DFT results

[HSE06 ΔSCF on r2SCAN geometries] amorphous In-Ga-Zn oxide (In:Ga:Zn = 1:3:6), nearest metal to an H on metal at an O vacancy holding one H (charge -1; with two electrons trapped on metals) (remark: not checked against measurements; a learned potential made the glass; some sites may ionize in a larger cell; some sites include a lasting rearrangement of the glass; most sites are probably less stable than at charge +1): dispersion (1 s.d.) of zinc 2p core-level shifts among the 16 such sites occupied by zinc = 0.25 eV
[LAK ΔSCF on r2SCAN geometries] amorphous In-Ga-Zn oxide (In:Ga:Zn = 5:1:3), metal atom (of those within 4 Å) whose 1s level changes most at an O vacancy (charge +2) (remark: not checked against measurements; a learned potential made the glass; most sites include a lasting rearrangement of the glass): dispersion (1 s.d.) of zinc 2p core-level shifts among the 13 such sites occupied by zinc = 0.54 eV